Relaxed structures from a DFT study of Au on Mg's site in MgO (Fm-3m)

They can include metastable forms, forms that only their symmetry keeps from distorting, and reference structures, such as a clean host or a free molecule. Many lattices were held, and may come from another functional. Learned potentials proposed many of the starting structures, and made any amorphous part.

A supercell with the defect (1 Au, 79 Mg and 80 O atoms, charge +2, net moment 1 μB), relaxed in HSE06:
160
Lattice="4.2038 8.4076 -8.4076 8.4076 8.4076 4.2038 8.4076 -8.4076 4.2038" pbc="T T T"
Mg 4.204 6.231 -6.28
O 6.289 6.314 -6.323
Mg 6.349 8.408 -6.261
O 8.42 2.088 -4.203
Mg 10.483 2.176 -4.204
O 2.102 4.204 -4.204
Mg 4.202 4.191 -4.195
O 6.303 4.203 -4.205
Mg 8.399 4.217 -4.206
O 10.507 4.226 -4.205
O 4.205 6.32 -4.216
Mg 6.305 6.299 -4.2
O 8.397 6.313 -4.213
Mg 10.502 6.322 -4.207
O 6.284 8.408 -4.216
Mg 8.411 8.408 -4.203
O 10.503 8.408 -4.21
O 8.397 10.502 -4.213
Mg 10.502 10.493 -4.207
O 10.507 12.589 -4.205
O 12.611 0 -2.186
Mg 6.306 0 -2.102
O 8.42 0 -2.124
Mg 10.465 0 -2.058
O 2.085 2.093 -2.085
Mg 4.207 2.108 -2.101
O 6.306 2.099 -2.102
Mg 8.404 2.108 -2.103
O 10.526 2.093 -2.119
O 14.696 2.093 -2.119
Mg 12.611 2.176 -2.076
O 4.202 4.204 -2.099
Mg 6.306 4.204 -2.102
O 8.409 4.205 -2.105
Mg 10.505 4.224 -2.098
O 12.61 4.226 -2.099
Mg 14.717 4.224 -2.097
O 6.306 6.308 -2.102
Mg 8.405 6.302 -2.112
O 10.502 6.314 -2.1
Mg 12.608 6.322 -2.094
O 14.715 6.314 -2.094
Mg 16.812 6.301 -2.101
Mg 6.306 8.408 -2.102
O 8.401 8.408 -2.116
Mg 10.511 8.408 -2.111
O 12.605 8.408 -2.095
Mg 14.704 8.408 -2.104
O 16.827 8.408 -2.08
Mg 8.404 10.513 -2.112
O 10.502 10.502 -2.1
Mg 12.609 10.493 -2.094
O 14.715 10.501 -2.094
Mg 16.812 10.514 -2.101
Mg 10.504 12.591 -2.098
O 12.61 12.589 -2.099
Mg 14.717 12.591 -2.097
Mg 8.408 8.408 -0.075
Mg 6.315 -2.105 -0.003
O 8.416 -2.095 -0.011
Mg 10.51 -2.106 0.003
Au 0 0 0
O 2.018 0 0
Mg 4.279 0 0
O 6.32 0 -0.007
Mg 8.406 0 0.003
O 10.532 0 -0.012
O 4.191 2.088 -0.001
Mg 6.315 2.105 -0.003
O 8.416 2.095 -0.011
Mg 10.51 2.106 0.003
O 12.612 2.088 -0.012
Mg 14.712 2.108 0.004
Mg 2.128 2.176 0
Mg 4.212 4.217 0.002
O 6.308 4.203 0.002
Mg 8.409 4.191 -0.009
O 10.509 4.204 0
Mg 12.61 4.217 0.009
O 14.711 4.205 -0.002
Mg 16.807 4.191 -0.002
Mg 18.891 6.231 0
Mg 6.307 6.299 -0.004
O 8.407 6.319 0.013
Mg 10.509 6.301 -0.003
O 12.603 6.313 0.01
Mg 14.704 6.302 0.003
O 16.828 6.32 0.001
O 10.487 8.408 0.012
Mg 12.613 8.408 -0.003
O 14.699 8.408 0.007
Mg 16.74 8.408 0
O 19.001 8.408 0
Mg 10.509 10.514 -0.003
O 12.603 10.502 0.011
Mg 14.704 10.513 0.003
Mg 12.611 0 0.075
O 4.204 -4.204 2.102
Mg 6.302 -4.183 2.097
O 8.409 -4.181 2.099
Mg 10.514 -4.183 2.098
Mg 4.207 -2.107 2.101
O 6.303 -2.094 2.094
Mg 8.41 -2.086 2.094
O 10.517 -2.094 2.1
Mg 12.614 -2.105 2.112
O 4.191 0 2.079
Mg 6.315 0 2.104
O 8.414 0 2.095
Mg 10.508 0 2.111
O 12.618 0 2.116
Mg 4.207 2.106 2.101
O 6.303 2.094 2.095
Mg 8.41 2.086 2.094
O 10.517 2.094 2.1
Mg 12.614 2.105 2.112
O 14.713 2.099 2.102
O 4.204 4.204 2.102
Mg 6.302 4.183 2.097
O 8.409 4.181 2.099
Mg 10.515 4.183 2.098
O 12.61 4.203 2.105
Mg 14.713 4.204 2.102
O 16.817 4.203 2.099
Mg 8.408 6.231 2.076
O 6.323 6.314 2.119
O 10.493 6.314 2.119
Mg 12.615 6.299 2.103
O 14.713 6.308 2.102
Mg 16.812 6.299 2.101
O 18.934 6.314 2.085
Mg 10.554 8.408 2.058
O 12.599 8.408 2.124
O 8.408 8.408 2.186
O 8.408 -6.194 4.204
O 10.512 -4.182 4.205
Mg 8.408 -4.115 4.204
O 8.408 -2.08 4.204
Mg 10.517 -2.086 4.207
O 12.622 -2.095 4.213
Mg 8.408 0 4.204
O 10.516 0 4.21
Mg 12.608 0 4.203
O 14.735 0 4.216
O 8.408 2.08 4.204
Mg 10.517 2.086 4.207
O 12.622 2.095 4.213
Mg 14.714 2.108 4.2
O 16.814 2.088 4.216
Mg 8.408 4.115 4.204
O 10.512 4.182 4.205
Mg 12.62 4.191 4.206
O 14.716 4.205 4.205
Mg 16.817 4.217 4.195
O 8.408 6.194 4.204
Mg 10.536 6.232 4.204
O 12.599 6.32 4.203
Mg 14.67 0 6.261
O 14.73 2.093 6.323
Mg 16.815 2.176 6.28
